Computed values

Q: What does DFT-PBEsol give for InGa3Sb2N6 in P3m1 (on the lattice of InGa3Al2N6)?
A: The electronic DOS in a window of about ±0.4 eV centered on the Fermi energy is 0.123 states/eV per atom.

Q: What does DFT-PBE give for Co5Pd2SiGe3 in P-6m2 (at 6 GPa)?
A: The electronic DOS in a window of about ±0.4 eV centered on the Fermi energy is 0.829 states/eV per atom, the spin polarization near E_F is -30.34 % and the maximum local spin moment is 1.070 Bohr magnetons.

Task: estimate the WC result for Al₂NbNi₉ in P4/mmm (remark: doubtful).
Answer: electronic DOS in a window of about ±0.4 eV centered on the Fermi energy 0.500 states/eV per atom

Task: estimate the DFT-PBE result for Fe5CoS6 in P-3m1 (on the lattice of Fe5CoSe6).
Answer: electronic DOS in a window of about ±0.4 eV centered on the Fermi energy 1.199 states/eV per atom, spin polarization near E_F -38.58 % and maximum local spin moment 2.863 Bohr magnetons

Task: estimate the DFT-PBE result for SrCa2Ni3O6 in Cmmm.
Answer: electronic DOS in a window of about ±0.4 eV centered on the Fermi energy 0.606 states/eV per atom, spin polarization near E_F -33.46 % and maximum local spin moment 0.339 Bohr magnetons

Q: What does DFT (r2SCAN) give for HfN₂Zr in P-6m2?
A: The electronic DOS in a window of about ±0.4 eV centered on the Fermi energy is 0.245 states/eV per atom.

Task: estimate the revTPSS result for CuAl2-type chromium diantimonide in I4/mcm (spins alternating (001) planes).
Answer: electronic DOS in a window of about ±0.4 eV centered on the Fermi energy 0.827 states/eV per atom and maximum local spin moment 3.001 Bohr magnetons
Experiment gives CrSb2 (phase not stated) an ordered moment of 1.94 μB (for Cr, 4 K, neutron diffraction).

Q: What does DFT (r2SCAN) give for ZrTiCu2 in P4mm?
A: The electronic DOS in a window of about ±0.4 eV centered on the Fermi energy is 0.734 states/eV per atom, the spin polarization near E_F is 5.33 % and the maximum local spin moment is 1.014 Bohr magnetons.

Q: What does DFT-PBEsol give for MoWS4 in P21/c (at 5 GPa)?
A: The electronic DOS in a window of about ±0.4 eV centered on the Fermi energy is 0.990 states/eV per atom and the maximum local spin moment is 0.000 Bohr magnetons.

Task: estimate the DFT-PBEsol result for Sn3Sb2Te6 in C2/m (+0.5% biaxial strain in the (010) plane).
Answer: electronic DOS in a window of about ±0.4 eV centered on the Fermi energy 0.346 states/eV per atom, E_strain 0.459 meV atom⁻¹ and average in-plane stress (σ_xx + σ_yy)/2 (tensile > 0) 0.522 GPa

Task: estimate the AM05 result for Mn₄Ni₃Pd in Im-3m (on the lattice of Mn4Zn3Pd).
Answer: electronic DOS in a window of about ±0.4 eV centered on the Fermi energy 0.784 states/eV per atom and maximum local spin moment 3.468 Bohr magnetons

Task: estimate the vdW-DF-cx result for Co₂Si₂TiV in Pmc2₁.
Answer: electronic DOS in a window of about ±0.4 eV centered on the Fermi energy 0.776 states/eV per atom

Q: What does RPBE give for Hf₃PbSe₈ in Cmmm (+0.75% uniaxial strain along [010])?
A: The electronic DOS in a window of about ±0.4 eV centered on the Fermi energy is 0.431 states/eV per atom.

Task: estimate the DFT-PBEsol result for Co₉MoTa₂ in R3m (+1.6% biaxial strain in the (0001) plane, other dimensions held).
Answer: electronic DOS in a window of about ±0.4 eV centered on the Fermi energy 1.032 states/eV per atom and average in-plane stress (σ_xx + σ_yy)/2 (tensile > 0) 9.839 GPa

Task: estimate the revTPSS result for MoO₂ (molybdenum(IV) oxide) in Fd-3m.
Answer: electronic DOS in a window of about ±0.4 eV centered on the Fermi energy 0.667 states/eV per atom

Q: What does DFT-PBE give for La2CoIn5Ga5 in I-4m2?
A: The electronic DOS in a window of about ±0.4 eV centered on the Fermi energy is 0.393 states/eV per atom.

Task: estimate the DFT-PBEsol result for PbSe₃Tl₂ in C2/m.
Answer: electronic DOS in a window of about ±0.4 eV centered on the Fermi energy 0.435 states/eV per atom

Q: What does DFT-PBE give for Ru5Si3 in Pbam (+2.4% uniaxial strain along [001])?
A: The electronic DOS in a window of about ±0.4 eV centered on the Fermi energy is 0.709 states/eV per atom.

Task: estimate the DFT-PBEsol result for Pb2SiGe3 in P3m1 (on the lattice of Sn2SiGe3).
Answer: electronic DOS in a window of about ±0.4 eV centered on the Fermi energy 0.305 states/eV per atom

Q: What does DFT-PBE give for VO₂ (vanadium(IV) oxide) in I4₁/a (on the lattice of NbO2)?
A: The electronic DOS in a window of about ±0.4 eV centered on the Fermi energy is 0.552 states/eV per atom, the spin polarization near E_F is 97.72 % and the maximum local spin moment is 1.085 Bohr magnetons.

Task: estimate the r2SCAN+rVV10 result for TlSbSTe in Pmm2 (remark: doubtful).
Answer: electronic DOS in a window of about ±0.4 eV centered on the Fermi energy 0.450 states/eV per atom

Task: estimate the LDA+SOC result for Ag₂AuCuIn₁₂ in Pmm2 (at 2 GPa).
Answer: electronic DOS in a window of about ±0.4 eV centered on the Fermi energy 0.346 states/eV per atom

Task: estimate the DFT-PBEsol result for CN₂VW₂ in P3m1 (at 2 GPa).
Answer: electronic DOS in a window of about ±0.4 eV centered on the Fermi energy 0.543 states/eV per atom

Task: estimate the revTPSS result for Ge₄Si₄VW₃ in Imm2.
Answer: electronic DOS in a window of about ±0.4 eV centered on the Fermi energy 0.270 states/eV per atom

Task: estimate the DFT-PBE result for 4Hc-tantalum(IV) selenide (remark: doubtful).
Answer: electronic DOS in a window of about ±0.4 eV centered on the Fermi energy 0.648 states/eV per atom

Q: What does optB88-vdW give for MoS₈SnW₂ in P-6m2?
A: The electronic DOS in a window of about ±0.4 eV centered on the Fermi energy is 0.089 states/eV per atom.

Task: estimate the DFT (r2SCAN) result for FeMn₂O₃ in P-3m1.
Answer: electronic DOS in a window of about ±0.4 eV centered on the Fermi energy 0.303 states/eV per atom and maximum local spin moment 4.166 Bohr magnetons

Q: What does DFT (LDA) give for C₆Si₅V in P3m1 (spins alternating (10-10) planes)?
A: The electronic DOS in a window of about ±0.4 eV centered on the Fermi energy is 0.185 states/eV per atom and the maximum local spin moment is 0.000 Bohr magnetons.

Q: What does DFT-PBE give for Mo₂N₃W in P-3m1?
A: The electronic DOS in a window of about ±0.4 eV centered on the Fermi energy is 0.453 states/eV per atom.

Q: What does DFT-PBE give for MoO₈Ta₂V in Cm (+1% biaxial strain in the (001) plane, other dimensions held)?
A: The electronic DOS in a window of about ±0.4 eV centered on the Fermi energy is 0.312 states/eV per atom, the spin polarization near E_F is -3.53 %, the maximum local spin moment is 1.556 Bohr magnetons, the E_strain is 2.826 meV atom⁻¹ and the average in-plane stress (σ_xx + σ_yy)/2 (tensile > 0) is 3.155 GPa.

Q: What does DFT (LDA) give for NbO₈TaW₂ in Pm (+3% uniaxial strain along [001])?
A: The electronic DOS in a window of about ±0.4 eV centered on the Fermi energy is 0.393 states/eV per atom.

Task: estimate the DFT-PBE result for TaNbC in P3m1 (+2.4% uniaxial strain along [1-100]).
Answer: electronic DOS in a window of about ±0.4 eV centered on the Fermi energy 0.384 states/eV per atom, E_strain 8.118 meV atom⁻¹ and σ_uniaxial (tensile > 0) 7.650 GPa